First-principles data

| crystal | system | theory | remark | binding energy (positive if bound) relative to interstitial H 3.9 Å into the amorphous SiO2 (Fermi level at the VBM of GaN) [eV] |
|---|---|---|---|---|
| O vacancy with added H near the interface of SiO2 on the polar faces of GaN | GaN(0001)/a-SiO₂, Ga face, interface 1, distance 0.7 Å into a-SiO₂ | hybrid DFT (HSE06) | one site in one model; the passivant doesn't stay bonded at the defect; not checked against measurements | -1.37 |